First-principles data

Si(110) surface with all other sites capped by H, band of the antisymmetric deformation of GeH3 bonded to Si (2 modes per cell) at the reacting site after the step GeH4(g) → GeH3* + H* (at two bonded surface atoms (bare Si and bare Si)), 1.3 nm² cell by rev-vdW-DF2 (remark: not checked against measurements; the product may have lower forms) → IIR per cell (E ⊥ surface) 2.1 km/mol
alpha-cristobalite SiO2 (101) surface carrying 4.9 × 10¹⁴ single silanols/cm², band of the O-H stretch of weakly hydrogen-bonded OH bonded to Si (one mode per cell) at the reacting site after the step O-HfCl3* + N2H4 → O-HfCl2(NHNH2)* + HCl (earlier: HfCl4 binds at O-H and loses Cl as HCl), 1.6 nm² cell by rev-vdW-DF2 (remark: not checked against measurements; the product may have lower forms) → IIR per cell (E ⊥ surface) 100 km/mol